First-principles data

formula	theory	remark	result
amorphous Al54Ba25Si16Sr5 oxynitride with 12% N	r²SCAN+rVV10	a learned potential made the glass; this method failed its lab check; its conductivities tend to be low	harmonic (Allen-Feldman) thermal conductivity at 100 K 0.343 W/(m K); harmonic (Allen-Feldman) thermal conductivity at 150 K 0.480 W/(m K); harmonic (Allen-Feldman) thermal conductivity at 200 K 0.576 W/(m K); harmonic (Allen-Feldman) thermal conductivity at 250 K 0.646 W/(m K); harmonic (Allen-Feldman) thermal conductivity at 400 K 0.761 W/(m K); harmonic (Allen-Feldman) thermal conductivity at 500 K 0.799 W/(m K)
non-crystalline Hf-Si-Al-O (cation ratio Hf:Si:Al = 67:27:6)	r²SCAN	a learned potential made the glass	static relative permittivity 14.215